{"compound": "chalcopyrite silver gallium diselenide", "method": "G0W0@r²SCAN, with spin-orbit coupling where it matters, at 300 K", "density-of-states mass of the electrons by G0W0 [mₑ]": 0.12}
{"compound": "n = 2 Ruddlesden–Popper O7Sr3Ti2", "method": "G0W0@r²SCAN, with spin-orbit coupling where it matters, at 300 K", "density-of-states mass of the electrons by G0W0 [mₑ]": 1.47}
{"compound": "monoclinic AgHgSbSe2", "space_group": "P21/m", "method": "G0W0@r²SCAN, with spin-orbit coupling where it matters, at 300 K", "density-of-states mass of the electrons by G0W0 [mₑ]": 1.24}
{"compound": "orthorhombic O5Sc2Ti", "space_group": "Cmc21", "method": "G0W0@r²SCAN, with spin-orbit coupling where it matters, at 300 K", "density-of-states mass of the electrons by G0W0 [mₑ]": 6.95}
{"compound": "trigonal Cd3Se2Te", "space_group": "P3m1", "system": "start: r²SCAN, carriers: electrons", "method": "G0W0@r²SCAN, with spin-orbit coupling where it matters, at 300 K", "density-of-states mass of the electrons by G0W0 [mₑ]": 0.11}
{"compound": "Bi2Ti2O7", "space_group": "Fd-3m", "method": "G0W0@r²SCAN, with spin-orbit coupling where it matters, at 300 K", "density-of-states mass of the electrons by G0W0 [mₑ]": 1.63}
{"compound": "monoclinic O6PbTi2", "space_group": "C2/m", "method": "G0W0@r²SCAN, with spin-orbit coupling where it matters, at 300 K", "density-of-states mass of the electrons by G0W0 [mₑ]": 0.78}
{"compound": "rhombohedral barium zirconium borate (BaZr(BO3)2)", "space_group": "R-3c", "method": "G0W0@r²SCAN, with spin-orbit coupling where it matters, at 300 K", "density-of-states mass of the electrons by G0W0 [mₑ]": 1.57}
{"compound": "monoclinic BiInO4", "space_group": "P2/c", "system": "start: HSE06, carriers: electrons", "method": "G0W0@HSE06, with spin-orbit coupling where it matters, at 300 K", "density-of-states mass of the electrons by G0W0 [mₑ]": 0.17}
{"compound": "InSbSe", "space_group": "Pnma", "method": "G0W0@r²SCAN, with spin-orbit coupling where it matters, at 300 K", "density-of-states mass of the electrons by G0W0 [mₑ]": 0.27}
{"compound": "orthorhombic germanium(IV) selenide (GeSe2)", "space_group": "Fdd2", "system": "start: r²SCAN, carriers: electrons", "method": "G0W0@r²SCAN, with spin-orbit coupling where it matters, at 300 K", "density-of-states mass of the electrons by G0W0 [mₑ]": 2.33}
{"compound": "triclinic RbS3Sn", "space_group": "P-1", "system": "start: r²SCAN, carriers: electrons", "method": "G0W0@r²SCAN, with spin-orbit coupling where it matters, at 300 K", "density-of-states mass of the electrons by G0W0 [mₑ]": 0.90}